underdense amorphous InGaZnO₄ of density 4.75 g/cm³, O atom (bonded to 3 In at 2.02 to 2.11 Å), sample 3, generated by quenching, no defect introduced
functional: r2SCAN with semicore states
remark: such values missed their lab check; a learned potential made the glass
¹⁷O quadrupole coupling constant (C_Q): 3.71 MHz